Within DFT-HSE06, the C–Pt complex (C_i–Pt_Si) in diamond cubic elemental silicon [No. 227] (charge +1, spin 1/2, about Cs symmetry, nucleus: Si with 1 C at 1.81 Å and 3 Si at 2.34 to 2.39 Å, 1.81 Å from the atom with the most spin) (remark: the isotropic part lacks core polarization) is found to have a principal ²⁹Si hyperfine value (smallest in size) of 29.5 MHz, a principal ²⁹Si hyperfine value (middle in size) of 29.5 MHz and a principal ²⁹Si hyperfine value (largest in size) of 31.9 MHz.

The 7 O atoms (those within 4 Å of the defect) at an O vacancy (charge +2; the missing O was bonded to 2 In and 2 Zn; nearest metals Zn at 2.3 Å, Zn at 3.1 Å, In at 3.1 Å and In at 3.2 Å) in InGaZnO4 in a low-density amorphous state at 5.24 g/cm³ was studied in DFT-r2SCAN (remark: not checked against measurements; a learned potential made the glass; without the cell's charged background, about 0.2 eV higher per unit of positive charge), where its mean initial-state O 1s binding-energy shift (relative to the same atoms without the defect) equals -0.33 eV.

A Si-for-O substitution (Si_O) in alpha-tin(II) oxide (growth conditions chosen to minimise the dopant's formation energy, chemical potentials of -3.29 eV (Si) and -2.93 eV (O) referenced to the elements) was studied in r²SCAN+rVV10 with HSE06 band edges (remark: an unsure finite-size correction; not checked against measurements), where its formation energy with Fermi level at valence band top (charge 0) equals 7.17 eV, its formation energy with Fermi level at valence band top (charge -2) equals 7.93 eV and its formation energy with Fermi level in mid gap equals 7.17 eV.

A surface O atom (bonded to H and Hf, and to C of the adsorbate; 0.3 Å above the adsorbate-free surface's top heavy atom) beside intact adsorbed acetone on hydroxyl-covered monoclinic HfO2(-111) with OH densities of 2.3 nm⁻² (terminal) and 2.3 nm⁻² (bridging) (adsorbate coverage of 0.76 per nm²) was studied in r²SCAN on r²SCAN+rVV10 geometries (remark: a bond of the surface opens), where its Bader charge of O (ground state) equals -1.22 e and its Bader charge of O (with the core hole, counting its charge) equals -0.81 e.

Within B2GP-PLYP-D3(BJ)//ωB97X-D3(BJ), the gas-phase dissociative electron attachment e⁻ + TaOI → TaI + O⁻ (remark: not checked against measurements; a ground state's spin is unsure) is found to have a thermochemical threshold energy at 0 K of 7.19 eV.

The etch step CH3Cl(g) → CH3 (on 1 O) + Cl (on 1 Al) (CH3Cl breaking its C-Cl bond) on bare α-Al2O3(0001) (1.37 nm² cell) was studied in r²SCAN+rVV10 (remark: not checked against measurements), where its adsorption energy before reaction (negative if bound) equals -0.96 eV and its reaction energy (from the separated reactants to the product) equals -1.88 eV.

a supported Pt_2 cluster on a single layer of WSe2 (most stable structure located, not reacted with the substrate) was studied in DFT-PBEsol (remark: the same calculation in r2SCAN+rVV10 missed its lab check; the program warned about an electronic state; the flat form isn't level), where its binding energy per atom against free atoms (positive if bound) equals 3.31 eV.

Within transition-state theory on ωB97M-V//r²SCAN+rVV10, the reaction O-H* + HfCl4 → O-HfCl3* + HCl at a full inhibitor layer of bis(dimethylamino)dimethylsilane (bound by SiMe2(NMe2)2 + H* → SiC4H12N* + C2H7N; 2.1 per nm²) on a-SiO2 (4.1 OH/nm²) (surface cell area 1.45 nm², p = 10 Pa) (remark: not checked against measurements; from a constrained structure, not a true saddle; one patch of a glass that a learned potential made; the slab has a lower form; the top may be a constrained point on the way into the layer; with estimated vibrations) is found to have a log10 of the net rate per site in s⁻¹, ignoring competing reactions (150 °C) of 4.1, a log10 of the net rate per site in s⁻¹, ignoring competing reactions (250 °C) of 4.1 and a log10 of the net rate per site in s⁻¹, ignoring competing reactions (350 °C) of 4.0.

Within PBE0-D3(BJ) on r²SCAN+rVV10 geometries, the reaction Si-O + H2 → Si-H + H-O of one molecule with one Si-O bond in OSG (SiCOH) with one methyl group per Si atom (modeled as Si22C22O33H66) (min. found across such bonds) (remark: the same calculation in r2SCAN+rVV10 missed its lab check on reaction energies; the glass is a bond-switching model) is found to have a reaction energy (from the free gas and the empty glass, negative if favourable) of 0.71 eV.

An F atom (bonded to 3 Co of the surface; one of 3 alike) of reacted ClF3 (split into Cl (on Co) and 3 × F (on Co)) on Co(0001) (clean surface) (adsorbate coverage of 1.19 per nm²) was studied in r²SCAN ΔSCF on r²SCAN+rVV10 geometries (remark: its lab check passed, but had no case like this; other products may be lower), where its core-level F 1s binding energy (from the Fermi level, calibrated to one measured line) equals 683.72 eV.

Within a collision-limit estimate on PBE0-D3(BJ), the gas-phase reaction GeCl3Br → GeCl2Br + Cl (remark: not checked against measurements) is found to have a log10 of an upper bound on the high-pressure rate constant in s⁻¹ (200 °C) of -21.7, a log10 of an upper bound on the high-pressure rate constant in s⁻¹ (300 °C) of -14.9 and a log10 of an upper bound on the high-pressure rate constant in s⁻¹ (400 °C) of -10.1.

Within r²SCAN-D4/SMD//B3LYP-D4, Ge–O bond breaking by HF(aq) in the oxide of SiGe modeled as a Ge(OH)2F-OSiH3 cluster (3 additional explicit water molecules, 1 M etchant, associative mechanism) (remark: this method missed its lab check) is found to have a Gibbs energy of the fourth intermediate relative to the separated reactants (adduct, 25 °C) of 16.1 kJ/mol, a Gibbs energy of the fifth transition state relative to the separated reactants (Ge-O breaks, 25 °C) of 22.8 kJ/mol and a Gibbs energy of the product complex relative to the separated reactants (25 °C) of -0.9 kJ/mol.

A Cl atom (in Cl3MoO; bonded to Mo, and to Ni of the surface; one of 2 alike) of reacted MoOCl4 (split into Cl3MoO (on Ni and Si) and Cl (on Si)) on clean NiSi(010) surface (indexed in Pnma with b as the shortest axis) (adsorbate coverage of 0.89 per nm²) was studied in r²SCAN on r²SCAN+rVV10 geometries (remark: the thin slab distorts; the surface is metastable, as it has a lower form; other products may be lower), where its Bader charge of Cl (ground state) equals -0.55 e, its Bader charge of Cl (with the core hole, counting its charge) equals -0.02 e, its adsorbate's gain of Bader electrons with the core hole (which overstates the charge transfer) equals 0.67 and its range of the initial-state Cl 2p3/2 shifts over the like atoms (highest less lowest) equals 0.05 eV.

Within DFT-r2SCAN, an O atom (bonded to 1 Ga and 2 Zn; to 1 In, 1 Ga and 2 Zn without the defect; 2.92 Å from the defect) at an O vacancy (charge +2; the missing O was bonded to 1 In, 1 Ga and 1 Zn; nearest metals Zn at 2.4 Å, Ga at 2.7 Å, In at 2.8 Å, Zn at 3.2 Å and Zn at 3.3 Å) in amorphous indium gallium zinc oxide with an atomic ratio of In:Ga:Zn = 5:1:6 (remark: such values missed their lab check; a learned potential made the glass) is found to have a quadrupole coupling C_Q of ¹⁷O of 4.05 MHz and a field-gradient asymmetry η of 0.72.

Within DFT-r2SCAN, the H–vacancy complex (H_i–V_Si) in 4H-carborundum (4H polytype, charge -1, C3v symmetry, local vibrational mode: the highest of 3, mainly a stretch of C-H) (remark: the ground state's spin is unsure) is found to have an anharmonic fundamental wavenumber (along this mode alone) of 2872 cm-1, an anharmonic first-overtone wavenumber of 5593 cm-1, an anharmonic fundamental wavenumber (with D in place of H) of 2134 cm-1, an anharmonic H/D wavenumber ratio of 1.346 and an anharmonic change of the wavenumber (from the harmonic one) of -4.8 %.

An O atom (bonded to 2 In and 1 Zn; 3.77 Å from the defect) at interstitial H (charge -1; as H on metal; nearest metals Zn at 1.7 Å, Ga at 1.8 Å, In at 2.6 Å, Ga at 3.2 Å and Zn at 3.2 Å) in amorphous indium gallium zinc oxide with an atomic ratio of In:Ga:Zn = 3:1:2 was studied in HSE06 on r²SCAN geometries (remark: such values missed their lab check; a learned potential made the glass; usually not the lowest form at this charge), where its quadrupole coupling C_Q of ¹⁷O equals 4.40 MHz.

Within HSE06 on r²SCAN+rVV10 geometries, layered hexagonal ZnO doped with 50 cat% Mg, held flat (fully relaxed Zn24Mg24O48 supercell, one special quasi-random structure) (remark: not checked against measurements) is found to have a highest filled level relative to the wurtzite phase's (aligned at the anions) of 0.43 eV and a lowest empty level relative to the wurtzite phase's (aligned at the anions) of 0.17 eV.

the gas-phase reaction S(NMe2) → S + NMe2 was studied in a collision-limit estimate on ωB97M(2)//PBE0-D3(BJ) (remark: not checked against measurements), where its log10 of an upper bound on the high-pressure rate constant in s⁻¹ (200 °C) equals -18.0, its log10 of an upper bound on the high-pressure rate constant in s⁻¹ (300 °C) equals -11.9 and its log10 of an upper bound on the high-pressure rate constant in s⁻¹ (400 °C) equals -7.6.

an isolated neutral Nb–Nb atom pair (lowest-energy state found, zero impact parameter, as a function of c.m. collision energy) was studied in scalar-relativistic r²SCAN (remark: not checked against measurements), where its distance of closest approach (at 1 eV) equals 1.658 Å, its distance of closest approach (at 3 eV) equals 1.609 Å, its distance of closest approach (at 10 eV) equals 1.494 Å, its distance of closest approach (at 30 eV) equals 1.336 Å, its distance of closest approach (at 100 eV) equals 1.117 Å and its distance of closest approach (at 300 eV) equals 0.903 Å.

The band of the scissor of NH2 bonded to Al and Hf (one mode per cell) at the reacting site after the step N-H* + Hf(NEtMe)4 → N-Hf(NEtMe)3* + HNEtMe on AlN(10-10), with one NH2 on each top Al and one H on each top N (0.9 nm² cell) was studied in DFT-PBEsol (remark: the product may have lower forms), where its harmonic wavenumber equals 1512 cm-1.

Within ωB97X-D3(BJ), gaseous MoO⁻ (quartet, anion of: molybdenum monoxide) (remark: a ground state's spin is unsure) is found to have a Mo-O distance of 1.698 Å.

the decomposition of adsorbed SiHOCH(CH2N(CH3)2)(CH3) to adsorbed SiOCH(CH2N(CH3)2)(CH3) and adsorbed H over Ni-terminated δ-Ni2Si(100) (indexed with b < a < c) was studied in harmonic transition-state theory on RPBE//rev-vdW-DF2 (remark: no saddle, as the path falls straight to the products), where its log10 of the forward rate constant in s⁻¹ (200 °C) equals 11.6, its log10 of the forward rate constant in s⁻¹ (300 °C) equals 11.9, its log10 of the forward rate constant in s⁻¹ (400 °C) equals 12.1 and its log10 of the backward rate constant in s⁻¹ (300 °C, per site at unit coverages) equals 9.7.

Within r²SCAN+rVV10, the reaction SiH2(NEt2)2 → C8H21N2Si* + H* (by C-H scission; SiH2(NEt2)2 = bis(diethylamino)silane) at a full inhibitor layer of (dimethylamino)trimethylsilane (bound by SiMe3(NMe2) → SiC5H14N* + ½ H2; 2.0 per nm²) on bare Mo(110) (1.54 nm² cell) (remark: not checked against measurements; the inhibitors move aside, over an unknown barrier) is found to have a transition-state energy (relative to the separated reactants) of 0.55 eV, an activation barrier (from the adsorbed state) of 1.14 eV, a shift of the transition-state energy by the inhibitor (inhibited less uninhibited surface, each at its best site) of 3.50 eV and a reaction energy (from the separated reactants to the adsorbed products) of -0.75 eV.

A Ga atom (neighbours O at 1.89, 1.91, 2.04, 2.05 and 2.09 Å; nearest metal Ga at 3.02 Å; 3.66 Å from the defect) at interstitial H (charge +1; as a hydroxyl; nearest metals Ga at 2.4 Å, In at 2.5 Å, Ga at 2.6 Å, In at 2.7 Å and Ga at 2.8 Å) in a-InGaO (In:Ga = 1:2) was studied in DFT-r2SCAN (remark: not checked against measurements; a learned potential made the glass; without the cell's charged background, about 0.2 eV higher per unit of positive charge; with the core hole its sign may differ), where its initial-state Ga 1s binding-energy shift (relative to its element's mean in the defect-free film) equals 0.15 eV and its initial-state Ga 1s binding-energy shift (relative to the same atom without the defect) equals 0.24 eV.

Within PBE0-D3(BJ)//ωB97X-D3(BJ), the gas-phase dissociative electron attachment e⁻ + SiEtF2 → SiF2⁻ + C2H5 (remark: not checked against measurements) is found to have a thermochemical threshold energy at 0 K of 1.29 eV.

Within LC-ωPBE-D3(BJ)/SMD//B3LYP-D4, Si–O bond cleavage in Si(OH)2F-OSiH3 (a cluster model of SiO2) by H2SO4 in aqueous solution (associative reaction path, 1 M etchant as a preformed complex, 3 added explicit waters) (remark: this method missed its lab check) is found to have a Gibbs energy barrier at 25 °C (largest rise from the reactants or any minimum reached first) of 71.7 kJ/mol and a log10 of the Eyring rate per bond in s⁻¹ (25 °C, 1 mol/L of preassociated etchant) of 0.2.

The reaction Ta-O + NH3 → Ta-NH2 + H-O of one molecule with one Ta-O bond in amorphous Ta2O5 (at one 2.13 Å bond picked as typical, with the attacked Ta bonded to 6 O, and the leaving O to 3 Ta at angles of 98° and 147° to the bond) was studied in r²SCAN+rVV10 (remark: this method missed its lab check on reaction energies; a learned potential made the glass; other bonds change too; the search is unsure in glasses with a metal; the attacked bond doesn't fully break), where its free energy of reaction (each gas at 1 bar, 25 °C) equals 1.69 eV, its free energy of reaction (each gas at 1 bar, 400 °C) equals 2.36 eV and its free energy of reaction (each gas at 1 bar, 900 °C) equals 3.22 eV.

gaseous AsH2 was studied in PBE0-D3(BJ), where its dipole moment equals 0.19 D, its HOMO energy equals -6.86 eV, its calculated HOMO-LUMO gap equals 3.76 eV, its zero-point energy equals 32.2 kJ/mol, its standard entropy at 298 K equals 225 J/(mol K) and its harmonic wavenumber of the strongest infrared band equals 2194 cm-1.

Within DFT-r2SCAN, Cu at the [1-210](10-11) STGB in hcp Ru (tilt axis [1-210], boundary plane (10-11)) (Ru substitutional site, 1.9 Å off the boundary plane, 1 solute/0.66 nm²) (remark: this method missed its lab check) is found to have a segregation energy from a substitutional site in bulk Ru (negative if bound) of -0.21 eV.

Within r²SCAN+rVV10+SOC, the Sn vacancy (V_Sn) in a free-standing puckered SnS monolayer (remark: one charge is never the lowest in HSE06 (negative U); such values missed their lab check) is found to have a transition level above valence band (+1/0) of -0.12 eV, a transition level below conduction band (+1/0) of 1.91 eV, a transition level relative to the vacuum level (+1/0) of -5.08 eV, a transition level above valence band (0/-1) of 0.83 eV, a transition level below conduction band (0/-1) of 0.95 eV and a transition level relative to the vacuum level (0/-1) of -4.13 eV.

the gas-phase dissociation Ru(OMe)⁺ → Ru + OCH3⁺ (rearranged) was studied in ωB97M-V//ωB97X-D3(BJ) (remark: not checked against measurements; an atom's spin-orbit lowering may be too small), where its dissociation energy at 0 K equals 2.75 eV.

Within CCSD(T)//ωB97X-D3(BJ), the gas-phase ion-pair formation e⁻ + nPrCHO → CH3CH2CH2CO⁺ + H⁻ + e⁻ (parent molecule: butanal) (remark: not checked against measurements) is found to have a thermochemical threshold energy at 0 K of 9.67 eV.